We ran HSE06 on Y on Hf's site next to Y on Hf's site in monoclinic HfO2 (P21/c) (charge -1, spin 1/2, about C1 symmetry, nucleus: O with 3 Hf at 2.05 to 2.16 Å, 2.63 Å from the atom with the most spin) (remark: a lower, rearranged state exists) and found that its oxygen-17 hyperfine interaction tensor eigenvalue closest to zero is -1.15 MHz, its intermediate-magnitude principal value of the ¹⁷O hyperfine tensor is -1.62 MHz, its oxygen-17 hyperfine interaction tensor eigenvalue farthest from zero is -48.3 MHz and its core correction A<sub>1c</sub> to the ¹⁷O Fermi-contact hyperfine coupling is 13.2 MHz.
When O-vacancy defect near the interface of an amorphous La<sub>2</sub>O<sub>3</sub> film on amorphous HfO<sub>2</sub> (1.3 Å into the amorphous HfO2 from interface 1, total charge +1, reaction: H in the O vacancy → the vacancy + H on a nearby anion) is calculated with HISS + transition-state theory with a kT/h prefactor (remark: one path at one site in one model; not checked against measurements), the log10 k<sub>f</sub> (k<sub>f</sub> in s⁻¹, ZPE-corrected) at 125 °C is -21.7 and the log10 k<sub>f</sub> (k<sub>f</sub> in s⁻¹, ZPE-corrected) at 400 °C is -7.3.
When gaseous GeMe2(CF3) (name: dimethyl(trifluoromethyl)germanium) is calculated with binary-encounter-Bethe (BEB) theory on Hartree-Fock orbitals with an ωB97M-V threshold (remark: this method missed its lab check), the maximum total EI cross section is 12.7 Å².
When layered hexagonal Al<sub>0.75</sub>Sc<sub>0.25</sub>N, held flat, with Hf substituted on 6.25% of cation sites and 2.08% of cation sites left vacant for charge compensation (film constrained in plane to the (0001) net of the wurtzite phase, equibiaxial strain -3%, alloy modeled by one Al<sub>32</sub>Sc<sub>12</sub>Hf<sub>3</sub>N<sub>48</sub> SQS) is calculated with PBEsol (remark: the same calculation in HSE06 missed its lab check), the computed band gap E<sub>g</sub> (counting any defect levels) is 1.7 eV.